According to PBEsol on r2SCAN+rVV10 geometries, a shorted capacitor of polar (Pca21) Hf0.5Zr0.5O2 (001) between Ti-ended TiN(111) electrodes (8 cation planes thick, ordered alloy, rock-salt TiN strained to fit the film, abrupt single-domain model, polarization counted from cubic fluorite, with W in place of all the outermost cations and 1 O added for each outermost cation at its top interface, polarized away from the top interface) (remark: not checked against measurements; the film became distorted at an interface) has an out-of-plane electric field in the film (negative if it opposes the polarization) of -9.4 MV/cm.